{"compound": "WRh", "space_group": "Pmma", "system": "+2.4% biaxial strain in the (010) plane", "method": "HISS", "calculated E_gap [eV]": 0.0, "expt.": "unstrained WRh (phase not stated): band gap = 0 eV (a metal, no gap)"}
{"compound": "Ti2IClBr4", "space_group": "Pm", "system": "on the lattice of Zr2IClBr4", "method": "HSE06+D3(BJ)", "calculated E_gap [eV]": 1.7}
{"compound": "orthorhombic W3VSe4Te4", "space_group": "Pmm2, #25", "method": "DFT (PBEsol)", "calculated E_gap [eV]": 0.0}
{"compound": "orthorhombic GaAlBSb3", "space_group": "Imm2, #44", "method": "hybrid DFT (HSE06)", "calculated E_gap [eV]": 0.6}